Compound, Space group, measured, Functional, Result
manganese ferrite, R3m, "MnFe2O4 (jacobsite, spinel, Fd-3m): density = 4.99 g/cm³ (298 K, X-ray diffraction)", r2SCAN, theoretical density 5.10 g/cm³; decomposition energy ΔE_d (compound minus competing phases) 16 meV atom⁻¹; cohesive energy (E_coh) 5.19 eV per atom; DOS at E_F 0.38 per eV per atom
matlockite lead chlorofluoride, -, "density = 7.12 g/cm³ (matlockite, measured specific gravity)", r2SCAN, theoretical density 7.09 g/cm³; decomposition energy ΔE_d (compound minus competing phases) -42 meV atom⁻¹; cohesive energy (E_coh) 3.70 eV per atom